Calculated properties

r2SCAN-D4//ωB97X-D3(BJ) run on the reactant complex of the gas-phase ligand exchange Cu(P(CH3)3)(acac) + Zn(C2H5)2 → Cu(P(CH3)3)(C2H5) + Zn(C2H5)(acac), singlet; acac: acetylacetonate (remark: not checked against measurements) finished: enthalpy at 298 K relative to the separated reactants = -70.3 kJ/mol
ωB97M-V//ωB97X-D3(BJ) run on encounter complex in the gas-phase protolytic reaction of Al(NH2)2Cl with NH3 yielding Al(NH2)3 and HCl, total electron spin 0 (remark: not checked against measurements) finished: enthalpy at 298 K relative to the separated reactants = -100.8 kJ/mol